DFT results

1. surface of dried amorphous SiO₂, with exposed Si atoms under strain and 1.4 free OH per square nanometre, F atom (in F3Si; bonded to Si; one of 3 alike) of reacted SiF4 (split into F3Si (on O) and F (on Si)), coverage 0.69 per nm²: HSE06 ΔSCF on r²SCAN+rVV10 geometries (remark: not checked against measurements; one small patch, and a learned potential made the glass; the surface is metastable, as it has a lower form; other products may be lower) F 1s binding energy shift relative to F bonded to Si in gas-phase SiF₄ -1.31 eV